Computed values

* Co at the [12̄10](101̄2) STGB in hcp Ru (tilt axis [12̄10], boundary plane (101̄2)), segregation site: most compressed Ru, boundary area per solute atom = 0.69 nm²: r²SCAN (remark: this method missed its lab check) segregation energy ΔE_seg from a bulk Ru substitutional site (negative if bound) -0.55 eV